Computed values

Formula, System, Theory, Remark, Zinc 2p core-level binding energy minus its mean value in the film without defects [eV]
a-InGaZnO₄ cooled at a rate of 270 × 10¹² K/s, "Zn atom (neighbours O at 1.93, 1.94, 1.98 and 2.02 Å; nearest metal In at 2.93 Å; 3.76 Å from the defect) at an O vacancy (charge +2; the missing O was bonded to 2 In and 2 Zn; nearest metals Zn at 1.6 Å, Zn at 1.9 Å, In at 2.5 Å, In at 2.6 Å and Ga at 3.0 Å)", r2SCAN ΔSCF, "not checked against measurements; a learned potential made the glass; includes a lasting rearrangement of the glass; without the cell's charged background, about 0.2 eV higher per unit of positive charge", -0.32